DFT results

- orthorhombic GaNb₃O₉ (2 1 0) [Pmc2₁, no. 26], 2 O termination above O, from the bulk band edges: hybrid DFT (HSE06) electron affinity χ 4.65 eV